First-principles data

When a $\mathrm{V_{Cu}}$ (q = 0) center in stannite Cu$_{2}$HgGeTe$_{4}$ [I$\bar{4}$2m, No. 121] (Cu-rich conditions) is calculated with r2SCAN+rVV10, the formation energy is 0.25 eV.
We ran r2SCANh on a $\mathrm{Vac_{O}}$ (q = 0) center in CuCdVO$_{4}$ [Cmcm, No. 63] (O-rich conditions) and found that its formation energy is 4.26 eV.